Rh [Fm$\bar{3}$m, cubic], tensile axis [100], superimposed isotropic tension held at 2 GPa, remaining stresses relaxed, with the hydrostatically expanded crystal as the stress and strain reference | DFT (r2SCAN) (remark: run without spin, though a magnetic state lies lower at the highest stress; past the first instability in r2SCAN) | separation of the neighboring rhodium atoms pulled apart most under tensile loading to 27.5% strain: 3.019 Å | separation of the neighboring rhodium atoms pulled apart most under tensile loading to 30% strain: 3.054 Å | separation of the neighboring rhodium atoms pulled apart most under tensile loading to 32.5% strain: 3.089 Å | separation of the neighboring rhodium atoms pulled apart most under tensile loading to 35% strain: 3.125 Å